DFT results

NbHf3CN3 (Amm2), (001) in-plane biaxial strain of -1.5%
functional: PBEsol
N(E) within ~0.2 eV of EF: 0.288 states/eV per atom
strain energy per atom: 11.86 meV atom⁻¹
avg. in-plane stress (+ = tension): -11.45 GPa

TaOsAgO6 (P312)
functional: PBEsol
N(E) within ~0.2 eV of EF: 0.448 states/eV per atom
spin polarization near the Fermi level: 31.64 %
max. atomic spin moment ms: 1.229 μ_B

WV2Ti (Immm), (100) in-plane biaxial strain of -2%
functional: r2SCAN
N(E) within ~0.2 eV of EF: 1.300 states/eV per atom
mean Fermi velocity ⟨vF⟩: 3.160 10⁵ m/s
strain energy per atom: 11.60 meV atom⁻¹
avg. in-plane stress (+ = tension): -6.186 GPa

Ir4AgCu (Amm2), +2.4% uniaxial strain along [010]
functional: r2SCAN
N(E) within ~0.2 eV of EF: 1.198 states/eV per atom
strain energy per atom: 6.135 meV atom⁻¹
tension-positive uniaxial stress: 4.931 GPa

InPt3Sc4 (R-3m)
functional: PBEsol
N(E) within ~0.2 eV of EF: 0.672 states/eV per atom
isotropic shear modulus μ (Hill approximation): 33.99 GPa
Young's modulus (Voigt–Reuss–Hill average): 93.64 GPa
single-crystal elastic constant C11: 187.8 GPa
single-crystal elastic constant C12: 110.0 GPa
single-crystal elastic constant C13: 88.48 GPa

W5Ge (Cmmm)
functional: PBEsol
N(E) within ~0.2 eV of EF: 0.700 states/eV per atom

Y4PAsSb2 (P2/m)
functional: vdW-DF-C09
N(E) within ~0.2 eV of EF: 0.151 states/eV per atom

TaCrMo2N4 (P-3m1), in the unit cell of Mo2CrRuN4
functional: PBEsol
N(E) within ~0.2 eV of EF: 0.435 states/eV per atom
isotropic shear modulus μ (Hill approximation): 245.8 GPa
Young's modulus (Voigt–Reuss–Hill average): 615.9 GPa
single-crystal elastic constant C11: 684.7 GPa
single-crystal elastic constant C12: 258.0 GPa
single-crystal elastic constant C13: 245.6 GPa

Ta9Cu (Cmmm), on the lattice of V9Cu
functional: GAM
N(E) within ~0.2 eV of EF: 0.869 states/eV per atom

PbNi5As (P4/mmm)
functional: optB88-vdW
N(E) within ~0.2 eV of EF: 0.651 states/eV per atom

AlInSb2 (P63mc)
functional: mBEEF
N(E) within ~0.2 eV of EF: 0.291 states/eV per atom

WHfZr2N4 (C2/m)
functional: r2SCAN
N(E) within ~0.2 eV of EF: 0.190 states/eV per atom